DFT results

1. clean (1-102)-oriented α-Al2O3 surface, Br atom (bonded to Al of the surface; accepting an H bond from O) of reacted HBr (split into Br (on Al) and H (on O)), coverage 0.82 per nm²: PBEsol ΔSCF on r2SCAN+rVV10 geometries (remark: its lab check passed, but had no case like this; other products may be lower) Br 3d5/2 binding energy (referenced to the vacuum level of the adsorbate-free surface, calibrated to one measured line) 73.90 eV
2. zinc-blende GaAs [F-43m], As on Ga's site next to Te on As's site, charge 0, spin 1/2, about C3v symmetry, nucleus: Ga with 4 As at 2.44 to 2.45 Å, 7.13 Å from the atom with the most spin, mean of 3 alike: hybrid DFT (HSE06) (remark: rough, as it's sensitive to the k-mesh; the isotropic part lacks core polarization) ⁶⁹Ga isotropic hyperfine coupling 28.8 MHz, ⁶⁹Ga anisotropic hyperfine parameter b (A∥ = a + 2b) 1.47 MHz